Calculated properties

Pb incorporated on the Al sublattice (Pb_Al) (8-fold site) in rhombohedral intermetallic HfNi4Al3 (R-3m, rhombohedral) (substitution level 1/12) was studied in PET-MAD-S 1.6 (machine-learned potential), where its substitutional energy equals 2.8 eV.
Cl incorporated on the Se sublattice (Cl_Se) in rhombohedral In2TeSe (R-3m, rhombohedral) (substitution level 1/7) was studied in HSE06 (remark: doubtful: it includes the strain energy of another functional's geometry), where its substitutional energy equals -0.1 eV.
Within BEEF-vdW, orthorhombic intermetallic Au3Al2 (Pnma, orthorhombic) is found to have a mean density of states in a window of roughly ±0.4 eV centred on EF of 0.236 states/eV per atom.
Within N12, neutral interstitial Cu (Cu_i) in hexagonal intermetallic PdAu3Cu2In3 (P-62m, hexagonal) (27 atoms per supercell) is found to have a mean density of states in a window of roughly ±0.4 eV centred on EF of 0.326 states/eV per atom.
Within PBEsol, Mo4Cr3 (P6/mmm) is found to have a mean density of states in a window of roughly ±0.4 eV centred on EF of 0.976 states/eV per atom.
rhombohedral NiCdF6 (nickel cadmium fluoride) (R-3, rhombohedral) was studied in r²SCAN, where its lattice parameter along the a axis equals 4.944 angstrom and its unit-cell edge length c equals 13.83 angstrom.
Within PBEsol, B incorporated on the Ga sublattice (B_Ga) in chalcopyrite AgGaS2 (substitution level 1/8) is found to have a substitutional energy of 1.1 eV.
Within PET-MAD-S 1.6 (machine-learned potential), trigonal Pb2CdSeTe2 (P3m1, trigonal) is found to have an elastic stiffness c44 of 19.72 GPa, a Poisson's ratio from the Hill-averaged bulk and shear moduli of 0.338, a longitudinal sound speed in the polycrystalline material of 2.824 km s⁻¹, a speed of sound (shear waves, polycrystal) of 1.398 km s⁻¹ and a Debye temperature from elastic constants of 149.1 K.
ZrCuGa (Pnma) was studied in r²SCAN, where its formation energy per atom equals -0.5 eV/atom.
Within LDA, neutral Te on the Ti site (Te_Ti) in rhombohedral TiTe2 (titanium telluride) (R-3m, rhombohedral) (36 atoms per supercell) is found to have a mean density of states in a window of roughly ±0.4 eV centred on EF of 0.530 states/eV per atom.
Mg substituting for Zn (site 1 of 2) in Ag6Zn6Sn (C2/m) (1 in 12) was studied in r²SCAN, where its b lattice parameter equals 9.062 angstrom, its unit-cell edge length c equals 5.132 angstrom, its mean distance between the dopant and its 10 nearest neighbours equals 2.799 angstrom and its volumetric strain based on volume per atom equals 1.451 %.
A (100)-oriented surface of tetragonal Al5PSb4 (I-4, tetragonal) (19.0 Å thick) was studied in PBEsol, where its conduction band minimum below the vacuum level equals 4.4 eV.
Within PBEsol, a (010)-oriented surface of orthorhombic BaMo2F8 (barium molybdenum fluoride) (Immm, orthorhombic) (4.2 Å thick) (remark: not the ground state) is found to have a conduction band minimum below the vacuum level of 3.7 eV.
Within r²SCAN, Ga2Al3As3Sb2 (I-4m2) is found to have a V/N of 25 Å^3/atom.
Neutral Sc on the Ba site (Sc_Ba) in rhombohedral BaScB2O6 (R-3, rhombohedral) (40 atoms per supercell) was studied in r2SCAN+D3(BJ)+SOC, where its mean density of states in a window of roughly ±0.4 eV centred on EF equals 0.505 states/eV per atom.
trigonal ScHfN (scandium hafnium nitride) (P3m1, trigonal) was studied in PET-MAD-S 1.6 (machine-learned potential), where its elastic stiffness c11 equals 238.5 GPa, its elastic stiffness c12 equals 74.11 GPa, its elastic stiffness c13 equals 53.80 GPa, its elastic stiffness c33 equals 257.2 GPa and its elastic stiffness c44 equals -68.24 GPa.